[r²SCAN with HSE06 band edges] interface between OsB2 and InGaAs2(110) (remark: this method failed its lab check): electron injection barrier = -0.28 eV, hole injection barrier = 0.80 eV
[r²SCAN+rVV10 with HSE06 band edges] Im-3m Ra(100) on R-3c Ga2O3(01-12) (remark: this method failed a lab check: a barrier's change between two metals on one substrate): electron injection barrier = 0.51 eV, hole injection barrier = 4.12 eV
[r²SCAN with HSE06 band edges] interface between Nb3Sn and CdS(10-10) (remark: this method failed its lab check): electron injection barrier = 0.36 eV, hole injection barrier = 1.81 eV
[r²SCAN with HSE06 band edges] interface between RhIn and SiGe(110) (remark: this method failed its lab check): electron injection barrier = 0.77 eV, hole injection barrier = 0.26 eV
[r²SCAN with HSE06 band edges] interface between Er3Si5 and Si(110), with Au segregation (remark: this method failed its lab check; 4f levels left out): electron injection barrier = 0.69 eV, hole injection barrier = 0.43 eV
[r²SCAN+rVV10 with HSE06 band edges] Rh(001) on top of SnO2(101): electron injection barrier = 0.24 eV
[r²SCAN+rVV10 with HSE06 band edges] NiAl(110) on top of YAlO3(100): electron injection barrier = 3.13 eV
[r²SCAN+rVV10 with HSE06 band edges] I41md TaP(101) on C2/c LuNbO4(110) (remark: this method failed a lab check: a barrier's change between two metals on one substrate): electron injection barrier = 1.49 eV, hole injection barrier = 3.71 eV
[r²SCAN+rVV10 with HSE06 band edges] monolayer HfS2 contacted by Ti(11-20) (remark: the sheet didn't stay whole; this method failed a lab check: a barrier's change between two contacts, against spectra): electron injection barrier = 0.645 eV, hole injection barrier = 1.408 eV
[HSE] In_Ga at the ErAs(001)/GaAs(001) interface with As termination, 1.56×10¹⁴ per cm² (remark: the Fermi level reaches a band edge; an idealized interface; the same calculation in r2SCAN failed its lab check on Si and Ge): Schottky barrier height for electrons, φBn = 1.34 eV, hole Schottky barrier height = 0.01 eV
[r²SCAN with HSE06 band edges] interface between LuSi and AlN(0001) (remark: this method failed its lab check): electron injection barrier = 2.04 eV, hole injection barrier = 3.57 eV
[r²SCAN+rVV10 with HSE06 band edges] Pt(111) on top of Si-terminated La2SiO5(010): electron injection barrier = 3.19 eV
[r²SCAN with HSE06 band edges] interface between PdH and 6H-SiC(000-1) (remark: this method failed its lab check): electron injection barrier = 1.29 eV, hole injection barrier = 1.62 eV
[r²SCAN+rVV10 with HSE06 band edges] half-Heusler NdPdBi(110) contacted by Cu3Au-type NbIr3(110) (remark: this method failed a lab check: a barrier's change between two metals on one substrate; 4f levels left out): electron injection barrier = 0.29 eV, hole injection barrier = -0.08 eV
[r²SCAN with HSE06 band edges] interface between MoIr and H-terminated diamond(111) (remark: this method failed its lab check): electron injection barrier = 4.50 eV, hole injection barrier = 0.80 eV
[r²SCAN with HSE06 band edges] interface between WSi2 and BP(001) (remark: this method failed a lab check: a barrier's change between two contacts on one III–V crystal; this method failed a lab check: a barrier's change between two nitrides or other such compounds on Si or Ge): electron injection barrier = 0.92 eV, hole injection barrier = 1.03 eV